Calculated properties

* aqueous conversion of [Ta(C6H6NO6)(OH)2(H2O)] (pentagonal bipyramidal, singlet, ligand bound by 1 amine N and 3 carboxyl O) to [Ta(C6H6NO6)(OH)2] (octahedral, singlet, ligand bound by 1 amine N and 3 carboxyl O), balanced by liquid water; ligand, in any protonation state: nitrilotriacetate: LC-ωPBE-D3(BJ)/SMD//B3LYP-D4 with no outer waters (remark: not checked against measurements) standard Gibbs energy difference (products − reactants) at 25 °C 8.6 kJ/mol
* gas-phase dissociation RhCp(NCMe)⁺ (rearranged) → RhCp + MeCN⁺, NCMe: acetonitrile: ωB97M-V//ωB97X-D3(BJ) (remark: not checked against measurements) 0 K dissociation energy 7.29 eV
* monoclinic hafnia in P2₁/c, monoclinic, S-S pair (S_O–S_O), charge +1, spin 1/2, on the O site with 3 Hf at a mean 2.08 Å and the O site with 3 Hf at a mean 2.08 Å, about C1 symmetry, nucleus: S with 4 Hf at 2.40 to 3.08 Å and 1 S at 2.54 Å, part of the defect, 2.54 Å from the atom with the most spin: HSE (remark: this charge is never the stable one; the isotropic part lacks core polarization) ³³S HFC tensor principal component (smallest in magnitude) 60.2 MHz, ³³S A-tensor eigenvalue with the middle absolute value 60.4 MHz, largest-magnitude principal component of A(³³S) 144 MHz
* wurtzite GaN in P63mc, B on Ga's site next to interstitial Be, charge +2, Cs symmetry, local vibrational mode: the 12th highest of 13, shared by the defect's Be and B, in a phonon gap: r²SCAN (remark: its lab check passed, but had no case like this) harmonic vibrational wavenumber 370 cm^-1, harmonic LVM frequency for ¹⁰B instead of ¹¹B at the defect B site 373 cm^-1
* Si–N bond cleavage by aqueous HF₂⁻ in the silicon nitride cluster model Si(OH)₃-NHSiH₃, 4 further explicit waters, etchant at 1 mol/L, associative path: ωB97M-V/SMD//B3LYP-D4 (remark: this method missed its lab check; the change with temperature is unreliable; ωB97M-V's Si-N barriers are far below those from measured etch rates) maximum Gibbs energy rise from the reactants or any minimum to a later transition state at 80 °C 61.8 kJ/mol, log10 of the per-bond transition state theory rate in s⁻¹ at 80 °C in 1 M etchant 3.7
* N(CH3)2 adsorbed on Si-terminated tetragonal MoSi2(112) precovered with 1.2 N(CH3)2 per nm², 1.65 nm² cell: rev-vdW-DF2 shortest N-Si distance (adsorbate N, surface Si) 1.73 Å, longest intra-adsorbate C-H bond length 1.11 Å, C-N bond length of the adsorbed species 1.45 Å
* monoclinic P21/c HfO₂ co-doped with Al (6.25%) and V (6.25%) on the cation sublattice, stress-free, one quasi-random Hf28Al2V2O64 cell: GGA-PBEsol (remark: not checked against measurements) energy difference from the polar Pca2_1 phase, E − E(Pca2_1) -50.6 meV per formula unit
* the reaction Mo(CH2CHCH2)Cp(CO)2* → MoCp(CO)2* + CH2CHCH2* on Mo(110) precovered with 4.6 NH per nm², 1.75 nm² cell: harmonic transition-state theory on r2SCAN+rVV10//rev-vdW-DF2 (remark: the same calculation in rev-vdW-DF2 missed its lab check on clean surfaces' barriers; the barrier may be too high, as the path starts above the reactants' lowest state; the saddle has no imaginary mode on a rigid slab; may be too fast, as any rise to the separated fragments isn't counted) log10(k_f/s⁻¹) at 200 °C 6.3, log10(k_f/s⁻¹) at 300 °C 7.4, log10(k_f/s⁻¹) at 400 °C 8.1, log10 of the unblocked reaction probability per gas-surface encounter at 300 °C (no blocking by the layer) 0.0
* Si₃H₈(ads) on Si-terminated t-WSi₂(112) (Cl precoverage = 8.0 nm⁻²), 1.24 nm² cell: optB88-vdW//rev-vdW-DF2 (remark: the same calculation in rev-vdW-DF2 missed its lab check on clean surfaces; the surface itself rearranges; the layer rearranges into a lower form than its reference; the layer has a lower arrangement that the search missed; may include a further rebuilding of the surface) adsorption energy E_ads (negative = bound) -0.65 eV, E_ads − E_ads(clean surface), positive if weaker -0.01 eV
* rhombohedral YOF in R-3m, Cd on Y's site: HSE nearest-neighbour Cd–O distance, charge state +1 2.14 Å, cadmium displacement from the lattice site in the +1 charge state 0.44 Å, nearest-neighbour Cd–O distance, charge state -3 2.46 Å, cadmium displacement from the lattice site in the -3 charge state 0.46 Å, nearest-neighbour Cd–O distance, charge state -4 2.48 Å, cadmium displacement from the lattice site in the -4 charge state 0.57 Å
* gaseous Ni(CO)3(NMe3), name: tricarbonyl(trimethylamine)nickel: G0W0@ωB97X-D3(BJ)//ωB97X-D3(BJ) (remark: not checked against measurements) vertical ionization energy from occupied level 1 (counted from the HOMO, degenerate levels as one) 7.4 eV, vertical ionization energy from occupied level 2 (counted from the HOMO, degenerate levels as one) 7.5 eV, vertical ionization energy from occupied level 3 (counted from the HOMO, degenerate levels as one) 8.4 eV, vertical ionization energy from occupied level 4 (counted from the HOMO, degenerate levels as one) 10.6 eV, vertical ionization energy from occupied level 5 (counted from the HOMO, degenerate levels as one) 13.5 eV, vertical ionization energy from occupied level 6 (counted from the HOMO, degenerate levels as one) 13.9 eV
* the aqueous cleavage of the Ti-O bond of Ti(OH)F2-OTi(OH)3 (a cluster model of TiO2) by OH⁻, 3 further explicit waters, etchant at 1 mol/L, hydrolysis: r2SCAN-D4/SMD//B3LYP-D4 (remark: this method missed its lab check; includes the metal's uptake of water; the metal may hold too few waters; forms with a further bridge, which can be much lower, were left out) ΔG of the reactant complex vs. separated reactants (25 °C) -76.7 kJ/mol, ΔG‡ (Ti–O cleavage, 25 °C, vs. separated reactants) -33.2 kJ/mol, product-complex free energy at 25 °C, referenced to the free reactants -45.9 kJ/mol